We ran r2SCAN on LaMgCu2Zn in I-4m2 and found that its interband ε2 (3 eV) is 8.5 and its interband ε2 (5 eV) is 4.6.
We ran r2SCAN+rVV10 on monoclinic Cs$_{2}$InBi$_{2}$ in C2/m and found that its interband ε2 (3 eV) is 11 and its interband ε2 (5 eV) is 5.1.
When tetragonal VMnRh$_{2}$ in P4/mmm is calculated with r2SCAN, the interband ε2 (0.5 eV) is 52, the interband ε2 (0.75 eV) is 37, the interband ε2 (1 eV) is 29, the interband ε2 (1.25 eV) is 36, the interband ε2 (1.5 eV) is 40 and the interband ε2 (2 eV) is 33.
When ScZnGa in P63mc is calculated with r2SCAN, the interband ε2 (0.5 eV) is 4.5, the interband ε2 (0.75 eV) is 6.4, the interband ε2 (1 eV) is 32, the interband ε2 (1.25 eV) is 25, the interband ε2 (1.5 eV) is 54 and the interband ε2 (2 eV) is 20.
When tetragonal Ca$_{2}$Pd$_{5}$Zn$_{2}$Bi in P4/mbm is calculated with r2SCAN, the interband ε2 (0.5 eV) is 46, the interband ε2 (0.75 eV) is 49, the interband ε2 (1 eV) is 41, the interband ε2 (1.25 eV) is 43, the interband ε2 (1.5 eV) is 30 and the interband ε2 (2 eV) is 17.
We ran r2SCAN+rVV10 on orthorhombic YSn$_{2}$Te$_{4}$ in Cmcm and found that its interband ε2 (3 eV) is 24 and its interband ε2 (5 eV) is 5.9.
When tetragonal Co$_{2}$PdGe$_{2}$ in P4/mbm is calculated with r2SCAN, the interband ε2 (0.5 eV) is 48, the interband ε2 (0.75 eV) is 33, the interband ε2 (1 eV) is 27, the interband ε2 (1.25 eV) is 20, the interband ε2 (1.5 eV) is 18 and the interband ε2 (2 eV) is 16.
We ran r2SCAN on rhombohedral Sr$_{3}$Pt$_{8}$Ge in R3m and found that its interband ε2 (3 eV) is 12 and its interband ε2 (5 eV) is 5.9.
When cubic CoIrZnAl in F$\bar{4}$3m is calculated with r2SCAN, the interband ε2 (3 eV) is 10 and the interband ε2 (5 eV) is 6.4.
When rhombohedral SrPd$_{4}$In$_{2}$Ga in R$\bar{3}$m is calculated with r2SCAN, the interband ε2 (0.5 eV) is 59, the interband ε2 (0.75 eV) is 22, the interband ε2 (1 eV) is 20, the interband ε2 (1.25 eV) is 15, the interband ε2 (1.5 eV) is 11 and the interband ε2 (2 eV) is 9.2.
When tetragonal HfRu$_{2}$RhB in P4/mmm is calculated with r2SCAN, the interband ε2 (0.5 eV) is 20, the interband ε2 (0.75 eV) is 21, the interband ε2 (1 eV) is 17, the interband ε2 (1.25 eV) is 13, the interband ε2 (1.5 eV) is 16 and the interband ε2 (2 eV) is 16.
We ran r2SCAN on cubic La$_{12}$Ni$_{6}$P in Im$\bar{3}$ and found that its interband ε2 (0.5 eV) is 90, its interband ε2 (0.75 eV) is 58, its interband ε2 (1 eV) is 43, its interband ε2 (1.25 eV) is 33, its interband ε2 (1.5 eV) is 24 and its interband ε2 (2 eV) is 16.